We ran r2SCAN meta-GGA on a vanadium dopant on a Nb site (site 2 of 2) in Nb$_2$TiSiC$_4$ [P3m1, No. 156] (1 in every 8 substituted) and found that its density of states N(E) averaged over approximately E$_F$ ± 0.4 eV is 0.382 states/eV per atom.

When a Sc dopant on a Mo site in alpha-MoB$_2$ (1 in every 8 substituted) is calculated with r2SCAN+SOC, the density of states N(E) averaged over approximately E$_F$ ± 0.4 eV is 0.412 states/eV per atom.

We ran r2SCAN+D3(BJ) on a Sc dopant on a Nb site (next to 8 Nb) in Nb$_3$Ru [P4/mmm, No. 123] (1 in every 24 substituted) and found that its density of states N(E) averaged over approximately E$_F$ ± 0.4 eV is 0.605 states/eV per atom.

We ran GGA-PBEsol on an Ag dopant on an Ir site (site 1 of 4) in ScTi$_2$Ir$_9$ [P4/mmm, No. 123] (11.1% Ag-doped) and found that its density of states N(E) averaged over approximately E$_F$ ± 0.4 eV is 0.771 states/eV per atom.